{"formula": "the aqueous cleavage of the B-O bond of B(OH)2-OSi(OH)3 (a cluster model of borosilicate glass) by water", "case": "3 further explicit waters, in pure water, associative path", "xc": "ωB97M-V/SMD//B3LYP-D4", "remark": "this method missed its lab check", "gas-phase electronic part of the Gibbs energy barrier at 25 °C [kJ/mol]": 16.5, "continuum solvation part of the Gibbs energy barrier at 25 °C [kJ/mol]": -11.8, "zero-point part of the Gibbs energy barrier at 25 °C [kJ/mol]": 0.3, "thermal enthalpy part of the Gibbs energy barrier at 25 °C [kJ/mol]": -5.2, "entropic (-TΔS) part of the Gibbs energy barrier at 25 °C [kJ/mol]": 55.6}
{"formula": "ZnO (P63mc) with Ti on 2.78% of the Zn sites (1.2×10²¹ cm⁻³)", "case": "periodic array of neutral dopants, at the undoped r2SCAN lattice, no spin-orbit coupling", "xc": "r²SCAN", "remark": "not checked against measurements; one dopant per cell can't show mixed charge states", "number of free electrons per dopant": 2}
{"formula": "amorphous Si44O66 cell representing SiOₓ at x = 1.5", "case": "reaction Si-Si + NH3 → Si-NH2 + H-Si of one molecule with one Si-Si bond, at one 2.34 Å bond picked as typical, with the attacked Si bonded to 2 O and 2 Si, and the leaving Si to 4 Si at angles of 96°, 97° and 104° to the bond", "xc": "rev-vdW-DF2 on r2SCAN+rVV10 geometries", "remark": "the same calculation in r2SCAN+rVV10 missed its lab check on reaction energies; the glass is a bond-switching model", "reaction energy (from the free gas and the empty glass, negative if favourable) [eV]": 0.67}
{"formula": "ZrO2 with the monoclinic P21/c structure, Ba acceptors on 6.25% of the cation sublattice, O-site vacancies (3.12%) providing charge compensation", "case": "εxx = εyy = -2% referred to the polar phase's (111) plane, this phase's own lowest-energy orientation, one SQS realization, Zr30Ba2O62", "xc": "LDA", "remark": "not checked against measurements", "calculated band gap (counting any defect levels) [eV]": 3.6}
{"formula": "hexagonal boron nitride", "case": "carbon substituting for boron", "xc": "DD-RSH-CAM", "remark": "this method missed its lab check", "transition level above valence band (+1/0) [eV]": 4.25, "transition level below conduction band (+1/0) [eV]": 2.48, "transition level above valence band (0/-1) [eV]": 6.19, "transition level below conduction band (0/-1) [eV]": 0.54}
{"formula": "reaction Hacac* → acac* + H* on Al/Ir-terminated IrAl(110)", "case": "Hacac: acetylacetone (enol), acac: acetylacetonate", "xc": "harmonic transition-state theory on rev-vdW-DF2", "remark": "this method missed its lab check on barriers", "log10 of the forward rate constant in s⁻¹ (200 °C)": 11.4, "log10 of the forward rate constant in s⁻¹ (300 °C)": 11.7, "log10 of the forward rate constant in s⁻¹ (400 °C)": 11.8, "log10 of the backward rate constant in s⁻¹ (300 °C, per site at unit coverages)": 5.2, "log10 of the reaction probability per collision from the gas (300 °C)": 0.0}
{"formula": "polar orthorhombic (Pca21) ZrO2 with Y on 6.25% of the cation sites, Ge on 3.12% of the cation sites and compensating vacancies on 1.56% of the O sites", "case": "stress-free, one quasi-random Zr29Y2GeO63 cell, single domain, axis 1 the long one and 3 along the polarization as counted from fluorite", "xc": "r2SCAN+rVV10", "remark": "not checked against measurements", "piezoelectric constant e31 [C/m²]": -0.93, "piezoelectric constant e32 [C/m²]": -1.58, "piezoelectric constant e15 [C/m²]": 0.01, "piezoelectric constant e24 [C/m²]": 0.79}
{"formula": "oxygen vacancy with 2 incorporated hydrogen atoms near the interface of amorphous Al2O3 on amorphous InGaZnO4", "case": "z = 1.4 Å into amorphous Al2O3, with z = 0 at interface 2", "xc": "HISS", "remark": "one site in one model; shallow levels aren't counted; the passivant doesn't stay bonded at the defect; includes a wider rearrangement of the stack", "stable charge with the Fermi level at the VBM of amorphous InGaZnO4 [e]": 4, "stable charge with the Fermi level at the CBM of amorphous InGaZnO4 [e]": 2}
{"formula": "cubic ZnTe (zinc telluride)", "sg": "F-43m, #216", "case": "90° Lomer dislocation, b = 1/2⟨110⟩, ξ ∥ ⟨110⟩, (001) glide plane, most favourable core geometry identified, periodic array of dipoles with cores spaced 21 Å", "xc": "r²SCAN", "remark": "not checked against measurements; the crystal between the cell's cores is strongly sheared", "line energy (core and elastic parts, mean of the Te and Zn cores) [eV/Å]": 0.893, "prelogarithmic elastic factor [eV/Å]": 0.354, "excess volume per unit length (mean of the Te and Zn cores) [Å³/Å]": 4.9}
{"formula": "a-Si3N4 slab terminated by NH2 (4.3 nm⁻²) and NH (4.3 nm⁻²)", "case": "reaction RuCpEt(CO)2 → RuC9H10O2* (in which the surface's Si-N bond parts; RuCpEt(CO)2 = dicarbonyl(cyclopentadienyl)(ethyl)ruthenium), 1.16 nm² surface unit cell, gas-phase pressure of 10 Pa", "xc": "transition-state theory on rev-vdW-DF2//r2SCAN+rVV10", "remark": "this method missed its lab check on sticking probabilities; its edge-sharing tetrahedra may be unusually reactive; one patch of a glass that a learned potential made; the product can fall back, so it assumes a further step that takes 1 s; the slab has a lower form", "log10 of the net rate per site in s⁻¹, ignoring competing reactions (150 °C)": -8.2, "log10 of the net rate per site in s⁻¹, ignoring competing reactions (250 °C)": -9.3, "log10 of the net rate per site in s⁻¹, ignoring competing reactions (350 °C)": -10.3, "log10 of the net rate per site in s⁻¹, ignoring competing reactions (450 °C)": -11.0}
{"formula": "amorphous Ga-Zn-O with Ga:Zn = 1:5", "case": "O atom (of those within 4 Å) whose 1s level changes most at interstitial H (charge -1)", "xc": "LAK ΔSCF on r2SCAN geometries", "remark": "not checked against measurements; a learned potential made the glass; without the cell's charged background, about 0.2 eV higher per unit of positive charge; some sites include a lasting rearrangement of the glass; most sites probably have a lower form", "core-level O 1s binding-energy shift (relative to its element's mean in the defect-free film, mean over 8 sites) [eV]": -0.31, "core-level O 1s binding-energy shift (relative to its element's mean in the defect-free film, lowest of 8 sites) [eV]": -0.97, "core-level O 1s binding-energy shift (relative to its element's mean in the defect-free film, highest of 8 sites) [eV]": 0.72}
{"formula": "quartz (silicon dioxide)", "sg": "P3_221, #154", "case": "silicon vacancy defect adjacent to the hydrogen interstitial, charge +1, spin 1, about C1 symmetry, nucleus: Si with 4 O at 1.61 to 1.70 Å, 3.7 Å from the atom with the most spin", "xc": "PBEsol on HSE06 geometries", "remark": "the isotropic part lacks core polarization", "isotropic ²⁹Si hyperfine coupling a [MHz]": -0.22, "axial ²⁹Si hyperfine coupling b (A∥ = a + 2b) [MHz]": -0.26}
{"formula": "the gas-phase reaction LaCp2Et → LaCp2 + Et", "xc": "PBE0-D3(BJ)", "remark": "not checked against measurements", "bond dissociation enthalpy at 298 K [kJ/mol]": 243.1, "reaction entropy at 298 K and 1 bar [J/(mol K)]": 150}
{"formula": "the gas-phase reaction Hf(NHiPr)(NMe2)3 → HfH(NMe2)3 + HN=CMe2", "xc": "PBE0-D3(BJ)", "remark": "not checked against measurements", "reaction enthalpy at 298 K [kJ/mol]": 179.5, "reaction entropy at 298 K and 1 bar [J/(mol K)]": 177}
{"formula": "homogeneous gas-phase silylation step SiCl(CH3)3 + Si2H6 → CH3Si(CH3)2SiH3 + SiH3Cl", "xc": "PBE0-D3(BJ)//ωB97X-D3(BJ)", "remark": "not checked against measurements", "reaction enthalpy at 298 K [kJ/mol]": 30.9}
{"formula": "fourth transition state in the aqueous cleavage of the Al-O bond of Al(OH)2(H2O)-OSi(OH)3 (a cluster model of a silicate of Al) by oxalic acid", "case": "3 further explicit waters, etchant at 1 mol/L, a path on which the metal first binds the new group; at this point: Al-O breaks", "xc": "B3LYP-D4/C-PCM", "Al-O distance (bond to the leaving group) [Å]": 3.043, "magnitude of the imaginary frequency [cm-1]": 38}
{"formula": "Rh_6 cluster on the bare TiN(111) surface with Ti as the outermost layer", "case": "putative global minimum, unreacted with the surface", "xc": "r2SCAN+rVV10", "remark": "this method missed its lab check; a larger cell may hold a lower, longer shape; the program warned about an electronic state; the slab's magnetism may be an artefact", "binding energy per atom against isolated adatoms (positive if bound) [eV]": 0.25, "energy to detach one atom as an isolated adatom [eV]": 0.31}
{"formula": "Mo_6 on clean AlN(10-10)", "case": "most stable 3D or vertical isomer", "xc": "r2SCAN+rVV10", "shortest Mo-Mo distance within the cluster [Å]": 2.20, "shortest distance to a surface N atom [Å]": 2.03, "net Bader charge on the cluster [e]": 0.66, "net Hirshfeld spin moment on the cluster [μB]": 0.0, "adhesion energy against the free cluster frozen in this shape (positive if bound) [eV]": 9.96}
{"formula": "clean RuAl(110) surface", "case": "Si atom (bonded to 2 H and 2 Cl) of intact adsorbed SiH2Cl2, at a coverage of 1.00/nm²", "xc": "r2SCAN on r2SCAN+rVV10 geometries", "remark": "at best metastable, as a reacted form is lower", "Bader charge of Si (ground state) [e]": 2.72, "Bader charge of Si (with the core hole, counting its charge) [e]": 1.70, "adsorbate's gain of Bader electrons with the core hole (which overstates the charge transfer)": 0.73}
{"formula": "HfO2 glass", "case": "reaction Hf-O + H2 → Hf-H + H-O of one molecule with one Hf-O bond, averaged over 3 representative bonds", "xc": "r2SCAN on r2SCAN+rVV10 geometries", "remark": "the same calculation in r2SCAN+rVV10 missed its lab check on reaction energies; a learned potential made the glass; the search is unsure in glasses with a metal; at some sites the attacked bond doesn't fully break", "reaction energy (from the free gas and the empty glass, negative if favourable) [eV]": 2.00}
{"formula": "bare Cu(111) slab", "case": "tricarbonyl(trimethylenemethane)ruthenium adsorbed on a full inhibitor layer of CF3COOH (bound by CF3COOH → C2O2F3* + ½ H2; 6.1 per nm²), less one molecule per cell,, 1.48 nm² surface unit cell", "xc": "r2SCAN+rVV10", "shortest distance from the molecule's H to an inhibitor's F [Å]": 2.44, "height of the precursor's Ru above the undisturbed layer's top heavy atom [Å]": 2.0, "net Bader charge of the adsorbed molecule [e]": 0.03}
{"formula": "hydroxylated m-ZrO2(-111) with 4.5 bridging OH/nm²", "case": "tricarbonyl(trimethylenemethane)ruthenium adsorbed on a full inhibitor layer of butylphosphonic acid (bound by BuPO3H2 + OH* → PC4H10O3* + H2O; 4.5 per nm²), less one molecule per cell,, 1.33 nm² surface unit cell, gas-phase pressure of 10 Pa", "xc": "transition-state theory on rev-vdW-DF2//r2SCAN+rVV10", "remark": "not checked against measurements; the reference layer relaxed to a lower form; with estimated vibrations", "log10 of the equilibrium fractional coverage by the intact molecule, ignoring reactions (250 °C)": -10.0}
{"formula": "single-atom In on a suspended graphene sheet with a 4N-substituted divacancy rim", "case": "at the top of the penetration barrier", "xc": "r2SCAN+rVV10", "distance from the sheet's mid-plane [Å]": 0.00, "Bader charge of In [e]": 1.72, "Hirshfeld moment of In [μB]": 0.00, "net spin moment [μB]": 0, "shortest In-N distance [Å]": 2.02, "deformation energy of the sheet [eV]": 1.19}
{"formula": "dissociation of adsorbed CH2N into adsorbed HCN and H on the Co/Si-terminated CoSi(100) surface", "xc": "optB88-vdW//rev-vdW-DF2", "remark": "not checked against measurements", "reaction energy (each species adsorbed separately) [eV]": 0.56}